Calculated properties

## amorphous HfO₂ with 6.7 OH groups/nm², surface O atom (bonded to 2 H and Hf; donating an H bond to Cl, donating an H bond to O; 1.2 Å below the adsorbate-free surface's top heavy atom) beside reacted SiMe2Cl2 (split into C2H6ClSi (on O) and Cl (on Hf)), adsorption density 0.84 nm⁻²
r2SCAN+rVV10 results
remark: one small patch, and a learned potential made the glass; other products may be lower
shortest O–H bond: 0.97 Å
largest bond length d(O–H): 1.04 Å
internuclear distance of the oxygen-hafnium bond: 2.18 Å
H···Cl distance of the donated hydrogen bond: 2.49 Å
H···O distance of the donated hydrogen bond: 1.46 Å